PtNi3Cu2 [P-3m1]; DFT-HSE06 (remark: doubtful); formation energy from the elements: -0.18 eV per atom
Ag2SnSSe2 [#36]; DFT-HSE06; calculated lowest direct band-gap energy E_dir: 0.959 eV
WNi2Ga [P4/mmm]; DFT-PBEsol (remark: without LO-TO splitting); highest optical phonon frequency at Γ: 245 cm-1
MgLa2TaO6 [#148], -3% biaxial strain in the (11-20) plane, other dimensions held; DFT-r2SCAN; average DOS within approximately ±0.2 eV of the Fermi level: 0.363 states/eV per atom; E(ε) − E(0): 29.66 meV per atom; average in-plane stress (σxx + σyy)/2 (tensile > 0): -13.12 GPa
Hg2Zn3STe4 [R3m]; MS2 (remark: doubtful: it includes the strain energy of another functional's geometry); formation energy from the elements: -0.30 eV per atom
SnCdSe2 [#123]; DFT-r2SCAN; formation energy from the elements: -0.51 eV per atom
Ni2CoSi [#216]; HSEsol; average DOS within approximately ±0.2 eV of the Fermi level: 0.424 states/eV per atom; average band velocity magnitude at EF: 4.088 10⁵ m/s; isotropic shear modulus μ (Hill approximation): 64.80 GPa; VRH Young's modulus: 179.8 GPa; elastic constant C11: 294.6 GPa; elastic constant C12: 252.4 GPa
Pb2LaBiO6 [#12]; GW (G0W0@r2SCAN); calculated band gap Eg: 2.80 eV
In2BSbAs2 [#44], -1% uniaxial strain along [100]; mBEEF; average DOS within approximately ±0.2 eV of the Fermi level: 0.105 states/eV per atom
ordered Cd0.75Hg0.25Se0.5Te0.5 [#38]; AM05 (remark: doubtful: the gap is so narrow that the bands may be crossed or inverted); calculated lowest direct band-gap energy E_dir: 0.145 eV
La2Ni4CuSi3 [P-4m2], -0.5% biaxial strain in the (110) plane; DFT-PBEsol; volume: 15.7 Å^3/atom
ordered Cu2MgSi0.5Ge0.5S4 [#38]; DFT (LDA) (remark: doubtful: it includes the strain energy of another functional's geometry); formation energy from the elements: -0.81 eV per atom
PtAuIn3 [#10]; N12; average DOS within approximately ±0.2 eV of the Fermi level: 0.311 states/eV per atom
SrAsH [#160], -0.75% biaxial strain in the (0001) plane; DFT-PBEsol; photon energy at which the absorption coefficient reaches 10 μm⁻¹: 1.653 eV; reflectance at 589 nm: 33.59 %; optical constant n at 589 nm: 3.474; optical extinction coefficient at a wavelength of 589 nm: 0.954; optical constant n at 193 nm: 1.669; optical extinction coefficient at a wavelength of 193 nm: 1.838
SrCa2MoN4 [#31]; DFT-r2SCAN (remark: doubtful); direction-averaged hole mass mh (harmonic mean): 1.794 m_0
CoNi7B4 [#38], +2% uniaxial strain along [001]; DFT-r2SCAN; average DOS within approximately ±0.4 eV of the Fermi level: 0.634 states/eV per atom; spin polarization near the Fermi level: -9.61 %; highest spin moment of any atom: 1.184 μ_B